Simulation summary

CdZnO2 (space group Pmn21), electrons by HSE06 + spin-orbit coupling => Seebeck coefficient at 600 K and a carrier concentration of 1e+18 cm⁻³ -378 uV/K, Seebeck coefficient at 600 K and a carrier concentration of 1e+19 cm⁻³ -191 uV/K, Seebeck coefficient at 600 K and a carrier concentration of 1e+20 cm⁻³ -63 uV/K
Ba3NF3 (space group P2_1/m, monoclinic) by DFT-r2SCAN => εs 27.6